Computed values

| Formula | Space group | Case | Theory | Remark | Result |
|---|---|---|---|---|---|
| monoclinic HfO2 | P21/c, No. 14 | Y at the Hf position neighboring interstitial Li (Y_{Hf}–Li_{i}), charge +1, spin 1/2, about C1 symmetry, nucleus: O with 2 Hf at 2.01 to 2.09 Å and 1 Y at 2.16 Å, 2.9 Å from the atom with the most spin | DD-PBE0 on HSE06 geometries | a lower, rearranged state exists | a_iso(¹⁷O) -4.05 MHz; A_dip(¹⁷O) (A∥ = A_iso + 2A_dip) -4.68 MHz; oxygen-17 quadrupole coupling constant (QCC) 1.36 MHz; site spin magnetisation (Voronoi-cell integration) 0.026 electrons |
| P-4m2 GaAlAs2 with 3.4×10²⁰ Be atoms/cm³ occupying 3.12% of the Ga positions | - | ordered-alloy model without spin-orbit coupling, periodic arrangement of neutral dopant atoms, undoped bulk r2SCAN cell dimensions | LAK on r²SCAN geometries | not checked against measurements | Fermi level penetration into the valence band (rigid bands of the pure host, same hole density) 0.120 eV; rigid-band density of states at the Fermi level of the undoped host at the same hole concentration 4.6e+21 per eV per cm³ |
| amorphous indium gallium zinc oxide with an atomic ratio of In:Ga:Zn = 1:4:1 | - | O atom (bonded to 1 In and 2 Ga; 3.21 Å from the defect) at interstitial H (charge -1; as a hydroxyl; nearest metals Ga at 2.4 Å, Zn at 2.5 Å, Ga at 2.8 Å, In at 2.8 Å and Zn at 3.0 Å) | HSE06 on r²SCAN geometries | such values missed their lab check; a learned potential made the glass; metals trap two of the electrons, and in HSE06 such forms are almost never as stable as charge +1 | NQCC C_Q for ¹⁷O 5.35 MHz |
| Si32P4O74 supercell representing PSG with Si/P = 8 | - | reaction P-O + H2S → P-SH + H-O of one molecule with one P-O bond, for one representative 1.58 Å P–O bond, attacked P coordinated by 4 O, leaving O by 2 P, P–O–P angle 132° | PBE0-D3(BJ) on r²SCAN+rVV10 geometries | the glass is a bond-switching model; the highest of 2 saddles; a higher saddle may lie on the way | calculated supercell bandgap at the Γ point in the transition state 5.49 eV |